Computed values

Formula, Case, Functional, "Distance from the Sb atom to its nearest neighbour, S (charge 0) [Å]", Displacement of the Sb atom from the lattice site (charge 0) [Å], "Distance from the Sb atom to its nearest neighbour, S (charge -1) [Å]", Displacement of the Sb atom from the lattice site (charge -1) [Å]
3R-MoS2, Sb_Mo, HSE06, 2.48, 0.03, 2.50, 0.01